DFT results

Formula; System; Functional; Remark; Result
W_Ga-H complex near the a-HfO2/a-InGaZnO4 interface; depth in a-InGaZnO4 = 1.4 Å, relative to interface 1; TASK; "one site in one model; a metastable level in HSE06; the glass itself may hold the carrier; includes a wider rearrangement of the stack; not checked against measurements"; transition level above valence band of amorphous InGaZnO4 (+3/+2) 1.98 eV
C on O's site with added H near the interface of amorphous SiO2 on amorphous InGaZnO4 (model 2); 6.6 Å into the amorphous InGaZnO4 from interface 1; HSE06; "one site in one model; the glass itself may hold the carrier; the passivant doesn't stay bonded at the defect; includes a wider rearrangement of the stack; an unsure charge correction; its depth differs with its charge; this method missed its lab check"; transition level above valence band of amorphous InGaZnO4 (+7/-1) 2.61 eV